PBEsol predicts that Ba2As2O7 (Imma) has a ΔEf of -1.85 eV atom⁻¹. r2SCAN gives Ta2ZnO6 (C2/m) an average distance from the Zn site to its 6 nearest neighbors of 2.213 Å. r2SCAN predicts that orthorhombic SnWO4 ((100) in-plane biaxial strain of +2.25%) has an energy relative to the unstrained structure of 7.755 meV atom⁻¹ and an average of the two in-plane principal stresses (tension taken as positive) of 3.917 GPa. optB86b-vdW gives MoAs (P-6m2) ([0001] axis strained uniaxially by -1%) an electronic DOS in a window of about ±0.2 eV centered on the Fermi energy of 0.480 states/eV per atom, an average Fermi velocity of 5.201 10⁵ m/s, an unscreened plasma energy averaged over polarisation directions of 4.866 eV, a free-carrier plasma energy in the ab plane of 4.625 eV, a Drude plasma energy ħω_p along the c axis of 5.315 eV and a ρ0λ averaged over transport directions of 12.41 10⁻¹⁶ Ω m². r2SCAN gives Ga3NiHf2 (R-3m) a lowest q = 0 optical phonon frequency ν_opt (minus sign if imaginary) of 94.33 1/cm. PBE0 gives In3P2Bi (I-4m2) a calculated lowest direct band-gap energy E_dir of 0.256 eV. r2SCAN+rVV10 predicts that CoAuS2 (P63/mmc) (remark: doubtful: it includes the strain energy of another functional's geometry) has a ΔEf of -0.50 eV atom⁻¹. HSEsol gives NbHf3CN2 (I4mm) an electronic DOS in a window of about ±0.2 eV centered on the Fermi energy of 0.287 states/eV per atom. revTPSS gives ordered Mg0.875Hg0.125O (Pmmm) (remark: doubtful: it includes the strain energy of another functional's geometry) a ΔEf of -2.40 eV atom⁻¹. optB88-vdW gives Lu4S3O4 (Amm2) (in the Y4S3O4 lattice) a calculated energy gap of 1.93 eV. PBEsol gives Mo2IrAl9 (P312) (remark: without LO-TO splitting) a highest optical phonon frequency at Γ of 384 1/cm. PET-OMAD-S (machine-learned potential) predicts that ordered In0.75Al0.25As (P3m1) (+1.5% equibiaxial strain in (0001), other strain components zero) has an energy relative to the unstrained structure of 4.902 meV atom⁻¹ and an average of the two in-plane principal stresses (tension taken as positive) of 1.892 GPa. r2SCAN+D3(BJ) gives C2ClNO (P-1) (at 6 GPa) a lowest q = 0 optical phonon frequency ν_opt (minus sign if imaginary) of 109.3 1/cm. PBEsol gives Ag3Zn2Sr (P6/mmm) (in the SrMg2Ag3 lattice) a phonon-limited basal-plane resistivity at 300 K of 18.74 μΩ-cm, a phonon-limited resistivity along the c axis at 300 K of 8.445 μΩ-cm, an electron-phonon coupling constant λ of 0.435 and an electron MFP at 300 K of 10.12 nm. BEEF-vdW gives ordered Hf0.75Zr0.25Cl2 (R3m) a bulk modulus B0 of 34 GPa. r2SCAN predicts that ordered Zr0.2Ti0.8C (I4/m) (in the TaTi4C5 lattice) has a mean nearest-neighbor separation of 2.129 Å and an average distance from the Zr site to its 6 nearest neighbors of 2.218 Å.